DFT results

According to RPBE, the Σ9 (221)[1-10] STGB in fcc Cu (tension normal to the boundary at 0 K, lateral lattice fixed, 40-site bicrystal, minimum width 2.5 Å, boundary spacing 12 Å, 450 eV cutoff) (remark: not checked against measurements) has a last normal stress before it first gives way of 9.9 GPa.